Simulation summary

Calculations on garnet-type Na₃Ga₃Te₂O₁₂ with DFT-r2SCAN yield an electron density of states mass of 0.37 m_e, an effective density of conduction states at 300 K of 5.7e+18 per cm³, a distance to the next conduction band of 1.63 eV, a hole mass of 5.9 m_e, a hole density of states mass of 8.0 m_e and an effective density of valence states at 300 K of 5.7e+20 per cm³.
Calculations on ScVRh2Sb2 (Pmn21) with DFT-r2SCAN yield a quadrupole coupling size (V) of 1.50 MHz and a highest NQR line (V) of 0.321 MHz.
With DFT-r2SCAN, we obtain for Y9Mg4Ru (P63/mmc) a states at the Fermi level of 0.85 per eV per atom.
With r²SCAN+rVV10, we obtain for Na₂Ba₃PaS₆ (C2/m) an electrons per atom (filled shells, Ba 5p) of 6.0, a band centre from the valence band top (filled shells, Ba 5p) of -13.69 eV, an electrons per atom (filled shells, Pa 6d) of 2.4, an electrons per atom (filled shells, Pa 5f) of 1.8, a band centre from the valence band top (filled shells, Pa 5f) of -1.17 eV and an electrons per atom (filled shells, S 3p) of 5.1.
With DFT-r2SCAN, we obtain for La₂RuCu₃ (Cm) a colour CIELAB (L*) of 81, a colour CIELAB (a*) of 1, a colour CIELAB (b*) of 1 and a colour CIELAB (C*) of 2.
With DFT-r2SCAN, we obtain for Rb₃AgHg₂F₉ (P3̄m1) a states at the Fermi level per eV per atom of its element (Ag 4d) of 0.95, a states at the Fermi level per eV per atom of its element (Hg 5d) of 0.076 and a states at the Fermi level per eV per atom of its element (F 2p) of 0.088.
Calculations on C12H16MgO8 (P21/c) with r²SCAN+rVV10 yield an electron mass (along c) of 4.7 m_e and an electron mass (along b) of 8.9 m_e.
With DFT-r2SCAN, we obtain for μ-Ta₇Co₆ a states at the Fermi level of 0.94 per eV per atom.
Calculations on CsPb2MoF8 (P-1) with DFT-HSE06 yield a calculated least direct gap of 3.33 eV.
With DFT-r2SCAN, we obtain for Rh₂AuBe₃ (P4/mmm) an interband ε2 (3 eV) of 12 and an interband ε2 (5 eV) of 6.5.
Calculations on CaFe4Al8 (I4/mmm) with DFT-r2SCAN yield a log moment slope with log volume of 1.68 and a hydrostatic bulk modulus of 100 GPa.
Calculations on C10H12IN3 (P-1) with r²SCAN+rVV10 yield an electrons per atom (filled shells, I 5p) of 5.7 and a band centre from the valence band top (filled shells, I 5p) of -0.12 eV.